First-principles data

Q: What does r²SCAN give for Sc2Mg2C (R-3m) (remark: metallic, and in good metals electrons carry most of the heat)?
A: The bulk/shear modulus ratio is 1.68, the longitudinal sound velocity is 6.55 km s⁻¹, the speed of sound (transverse waves) is 3.77 km s⁻¹, the average sound speed v_avg is 4.19 km s⁻¹, the Debye temperature TD is 459 K and the κ_min is 1.1 W m-1 K-1.

Q: What does r²SCAN give for HfRh6Sb (P4/mmm)?
A: The small-sphere absorption in water over the 400–700 nm range is 11 μm²/μm³ and the small-sphere absorption in water over the 700–1350 nm range is 3.0 μm²/μm³.

Task: estimate the r²SCAN result for MgSc2HfO6 (R3).
Answer: me* in the ab plane 2.9 m_e and electron effective mass along [001] 9.7 m_e

Q: What does r²SCAN+U give for Rb3Ce(AsO4)2 (P-3m1)?
A: The As–O nearest-neighbor distance is 1.65 Å, the Ce–O nearest-neighbor distance is 2.36 Å and the Rb–O nearest-neighbor distance is 2.67 Å.

Task: estimate the r²SCAN result for Ba2PtZn2 (C2/m).
Answer: Pt–Zn nearest-neighbor distance 2.56 Å and Ba–Pt nearest-neighbor distance 3.31 Å

Task: estimate the r²SCAN result for caesium monofluorophosphate (Pnma).
Answer: elastic constant C11 41.7 GPa, elastic constant C12 17.6 GPa, elastic constant C13 17.6 GPa, elastic constant C22 44.0 GPa, elastic constant C23 18.1 GPa and elastic constant C33 43.5 GPa

Q: What does HSE06 give for BiCrO4 (Cmcm)?
A: The calculated smallest direct gap is 2.28 eV and the calculated Eg^SOC is 2.30 eV.

Q: What does r²SCAN+rVV10 give for C11H18N4O5SZn (P-1)?
A: The average volume per atom is 9 Å^3/atom.

Q: What does r²SCAN+rVV10 give for Zn2In2S5 (R3m)?
A: The elastic constant C11 is 108 GPa, the elastic constant C12 is 48.9 GPa, the elastic constant C13 is 39.7 GPa, the elastic constant C33 is 94.5 GPa, the elastic constant C44 is 17.2 GPa and the elastic constant C14 is 0.3 GPa.

Q: What does r²SCAN+rVV10 give for Cu2C4N2H4SI2 (P-1)?
A: The bulk elastic modulus is 18 GPa.

Task: estimate the r²SCAN result for Au2Sb (C2/m) (remark: metallic, and in good metals electrons carry most of the heat).
Answer: bulk/shear modulus ratio 5.12, longitudinal sound velocity 3.03 km s⁻¹, speed of sound (transverse waves) 1.19 km s⁻¹, average sound speed v_avg 1.35 km s⁻¹, Debye temperature TD 144 K and κ_min 0.38 W m-1 K-1

Q: What does r²SCAN give for SmAsS (Pnma)?
A: The enthalpy of formation is -1.8 eV atom⁻¹.